- hexagonal ordered Sn₀.₅Si₀.₅N in P6̄m2: rev-vdW-DF2 (remark: without LO-TO splitting) top optical phonon 766 cm⁻¹
- beta-Ag₃VO₄: r2SCAN+rVV10 energy of formation -1.23 eV per atom
- Y₂Ru₂O₇ pyrochlore, under uniaxial strain of -1.5% in the [001] direction: HSE06 hybrid DFT (remark: doubtful: the cells may be in different spin or electronic states, so their differences needn't come from the stated change) net moment 0.00 μB per atom
- PbSn5Se6 in C2/m: PET-OMAD-S (machine-learned potential) energy of formation -0.46 eV per atom
- NbP2 in C2/m, -2% biaxial strain in the (010) plane: r2SCAN meta-GGA energy relative to the unstrained cell 16.60 meV/atom, mean in-plane stress, positive in tension -8.407 GPa
- rhombohedral Ga₅Al₂As₃Sb₄ in R3m: r2SCAN meta-GGA volume 26.3 Å³ per atom
- tetragonal ordered PdNiSi₀.₇₅Ge₀.₂₅ in I4mm: r2SCAN meta-GGA density of states within about 0.4 eV of the Fermi level 0.178 states/eV per atom, shear modulus (Hill average) 72.92 GPa, Young's modulus (Hill average) 194.4 GPa, elastic constant C11 310.4 GPa, elastic constant C12 102.8 GPa, elastic constant C13 146.0 GPa
- trigonal HgMg₅Se₄Te₂ in P3m1: TM energy of formation -0.92 eV per atom
- orthorhombic FePt₂Pd in Pmmm: EAM (force field) volume 13.8 Å³ per atom
- Cu3Sn2Sb in P4/mmm: r2SCAN meta-GGA density 8.168 g/cm³, mean distance to the nearest neighbour 2.910 Å, lattice constant a 3.143 Å, mean distance from the Sn site to its 12 nearest neighbours 2.986 Å
- Ni4In3Sn3Sb2 in R3m: HSE06 hybrid DFT calculated band gap 0.00 eV
- trigonal ZrPt₄S₇Se₃ in P3m1, under biaxial strain of +1.6% in the (0001) plane, other dimensions fixed: HSE06 hybrid DFT calculated band gap 0.31 eV